Computed values

At the DFT-HSE06 level, O8 Ru1 W3 in Immm, #71 (remark: doubtful: the cell and its end members may not have kept one structure) shows a mixing energy relative to RuO$_2$ and WO$_2$ in the P42/mnm structure of -111.2 meV/atom.